Calculated properties

crystal & symmetry & system & method & remark & result \\
\hline
monoclinic In$_{2}$Ti$_{2}$O$_{7}$ & C2/m & -2% biaxial strain in the (001) plane & optB88-vdW & - & atomic volume 14 A^3/atom \\
tetragonal ordered Mg$_{0.4}$Cd$_{0.4}$Zn$_{0.2}$S & I-4m2 & - & DFT-PBEsol & without LO-TO splitting & highest phonon wavenumber at q = 0 (without LO–TO splitting) 394 cm⁻¹ \\
hexagonal ScPt$_{2}$Zn$_{3}$ & P6/mmm & +1% biaxial strain in the (0001) plane & DFT-r2SCAN & - & atomic volume 16 A^3/atom \\
trigonal NiRe$_{2}$O$_{8}$ & P-3m1 & +3% biaxial strain in the (0001) plane & r2SCAN+rVV10+SOC & - & magnetization M 0.2 μ_B/atom \\
tetragonal ordered Cd$_{0.25}$Hg$_{0.5}$Mg$_{0.25}$Te & I-4 & - & SG4 & - & directionally averaged hole effective mass (harmonic mean) 0.110 m_e \\
Pd4SnBi & F-43m & on the lattice of Ag4SnBi & DFT-HSE06 & without LO-TO splitting & highest phonon wavenumber at q = 0 (without LO–TO splitting) 189 cm⁻¹ \\
tetragonal HfNb$_{2}$Mo$_{5}$ & I4/mmm & - & DFT-r2SCAN & - & phonon-limited basal-plane resistivity at 300 K 5.807 uOhm cm; c-axis electron-phonon resistivity at 300 K 5.864 uOhm cm; EPC constant λ 0.326; electronic mean free path at T = 300 K 12.67 nm \\
tetragonal LiO & P4$_{2}$/mnm & at 12 GPa & r2SCAN+D3(BJ)-ATM & - & static k value 10 \\